DFT results

At the r2SCAN level, TiMoGe₂Si₂ (space group F222, No. 22) shows a volume of 14.6 Å³ per atom.

According to r2SCAN+SOC, a (100) slab of Au₂Ag (space group Pnma, No. 62) (5.8 Å film) has a density of states within about 0.2 eV of the Fermi level of 0.297 states/eV per atom.